First-principles data

[ωB97M-V/SMD//B3LYP-D4] reaction in which Cl2 oxidizes the Si-Si bond of the silicon model cluster Si(SiH3)(OH)2-SiH3 in water, 3 extra explicit waters, c(etchant) = 1 mol/L, oxidation in one step (remark: this method missed its lab check): electronic energy of the reactant complex relative to the isolated reactants = -45.5 kJ mol⁻¹, electronic energy of the transition state relative to the separated reactants (2 Si-Cl bonds form, Si-Si breaks and Cl-Cl breaks) = 7.2 kJ/mol, electronic energy of the post-reaction complex with respect to the separated reactants = -480.2 kJ mol⁻¹